In experiments on unstrained Ta2O5 (phase not stated), the band gap is 4.2 eV (300 K). Within DFT-HSE06, the tantalum oxide Ta2O5 in Cmmm, no. 65 ((010) plane strained biaxially by +2.4%) is found to have a calculated energy band gap of 3.40 eV.
Within r²SCAN+D3(BJ)-ATM, the lithium tantalum fluoride LiTaF6 in Fm-3m, no. 225 is found to have a lowest zone-center optical phonon frequency (negative if imaginary) of -40.59 cm^-1, an average high-frequency dielectric constant of 1.997, a static refractive index n(0) averaged over directions of 1.413 and a birefringence (n_e − n_o) of 0.000.
Within MS-PBEl, Sc2MoAl5 intermetallic in I4mm, no. 107 (lattice parameters set to Sc2MoGa5 values) is found to have a mean density of states in a window of roughly ±0.2 eV centred on E_F of 0.441 states/eV per atom.
ordered PtSi0.5Ge1.5 in Pm, no. 6 was studied in DFT-r2SCAN, where its mean density of states in a window of roughly ±0.4 eV centred on E_F equals 0.347 states/eV per atom, its highest Γ-point phonon frequency of the simulation cell equals 366.9 cm^-1 and its excess enthalpy over a mechanical mixture of Pnnm PtGe2 and Pnnm PtSi2 equals -0.371 meV per atom.